Simulation summary

Compound  System  Functional  Remark  Shear domain wall width (Frenkel-Kontorova model) [nm]
sliding parallel H-MoTe2 bilayer (initial stacking AbA BcB, final stacking AbA CaC)  at -2% biaxial strain, sites lettered from the bottom, anions in capitals  optB86b-vdW  the same calculation in r2SCAN+rVV10 missed its lab check; sensitive to the choice of valence shells  3.66
2L-PtSe2 (antiparallel, AbC AcB → AbC BaC sliding)  under a vertical pressure of 1 GPa, sites lettered from the bottom, anions in capitals  optB86b-vdW  the same calculation in r2SCAN+rVV10 missed its lab check; sensitive to the choice of valence shells  2.33
a parallel bilayer of MoS2 sliding from AbA BcB to AbA CaC stacking  under a vertical pressure of 1 GPa, sites lettered from the bottom, anions in capitals  LDA  the same calculation in r2SCAN+rVV10 missed its lab check  2.99
an antiparallel bilayer of HfSe2 sliding from AbC AcB to AbC BaC stacking  at +2% biaxial strain, sites lettered from the bottom, anions in capitals  optB86b-vdW  the same calculation in r2SCAN+rVV10 missed its lab check; sensitive to the choice of valence shells  4.37